Calculated properties

Crystal  Space group  Method  Remark  E_mix (ref. InGaAs2 and AlGaAs2, both P3m1) [meV atom⁻¹]
AlIn2Ga3As6  P31m  DFT (LDA)  -  -4.332
Al2As6Ga3In  No. 157  DFT-HSE06  doubtful: it includes the strain energy of another functional's geometry  -4.528